DFT results

[LDA on r2SCAN+rVV10 geometries] freestanding (112)-oriented tetragonal ZrO2 (P42/nmc) thin film with a thickness of 8 cation layers, indexed on a 3.6 × 3.6 × 5.2 Å cell, 2×1 cell, bare (remark: not checked against measurements): energy of the parent bulk crystal relative to the bulk monoclinic (P21/c) phase = 54.7 meV per cation
[PBEsol on r2SCAN+rVV10 geometries] freestanding (001)-oriented tetragonal HfO2 (P42/nmc) thin film with a thickness of 6 cation layers, indexed on a 3.6 × 3.6 × 5.2 Å cell, with 1 HCl taken up on each face per 25 Å² cell (remark: not checked against measurements): energy of the parent bulk crystal relative to the bulk monoclinic (P21/c) phase = 134.8 meV per cation
[r2SCAN on r2SCAN+rVV10 geometries] substrate-free Hf0.5Zr0.5O2 film 3 cation layers thick, cut parallel to the (210) plane of the antipolar Pbca crystal, indexed on a 10.0 × 5.2 × 5.1 Å cell, Hf and Zr in alternate planes, bare (remark: not checked against measurements): energy of the parent bulk crystal relative to the bulk monoclinic (P21/c) phase = 41.3 meV per cation